Computed values

Within r²SCAN+rVV10, a vacuum-separated Hf0.5Zr0.5O2 (110) slab containing 10 cation layers and constructed from the monoclinic structure (space group P21/c) (Hf and Zr alternating from plane to plane, clean and uncapped) (remark: the same calculation in HSE06 missed its lab check; the k-mesh can miss a band edge) is found to have an IE from the bulk valence band edge (higher-E_vac face) of 6.19 eV and a bulk-based ionization potential (IP) of the surface with lower E_vac of 6.11 eV.
Within r²SCAN+rVV10, a free-standing (001) film of 6 cation layers cut from monoclinic (P21/c) ZrO2 (with 2 × (O added as a peroxide) on each face per 27 Å² cell) (remark: not checked against measurements; the k-mesh can miss a band edge) is found to have an average ionization potential of the two surfaces of 7.63 eV, a mean of the top- and bottom-surface EAs of 4.47 eV and a calculated band gap Eg (counting any surface states) of 3.16 eV.
Within r²SCAN+rVV10, a free-standing HfO2 slab (parent phase: polar orthorhombic Pca21, orientation: (001), cation layers: 6) (c as the polar axis, 1×2 slab, 1 O²⁻ removed from the negative side and placed on the positive side in each 52 Å² cell) (remark: not checked against measurements; the k-mesh can miss a band edge) is found to have an IP of the P+ surface of 7.59 eV, an ionization potential of the negatively polarized surface of 8.11 eV, an Eea (positively polarised face) of 3.36 eV, an electron affinity (EA) on the face with negative polarisation charge of 3.88 eV and a calculated band gap Eg (counting any surface states) of 4.23 eV.